Ti$_{2}$Sn$_{3}$S$_{4}$Se$_{6}$ (Cm, monoclinic)
functional: rVV10
lowest optical phonon at the zone centre (negative if imaginary): -42.82 cm⁻¹

Mn$_{2}$IrSi (F$\bar{4}$3m, cubic)
functional: SevenNet-l3i5 (machine-learned potential)
lowest optical phonon at the zone centre (negative if imaginary): 103.9 cm⁻¹